First-principles data

crystal & symmetry & functional & Drude plasma frequency [eV] & root-mean-square Fermi velocity [×10⁵ m/s] & figure of merit ρ$_{0λ}$ [×10⁻¹⁶ Ω m²] & ω$_p$,min [eV] & maximum plasma frequency [eV] & resistivity–mean free path product along the best axis [×10⁻¹⁶ Ω m²] \\
\hline
ScCo$_2$B$_2$ & #139 & r²SCAN & 5.15 & 5.35 & 10.2 & 4.54 & 6.21 & 7.53 \\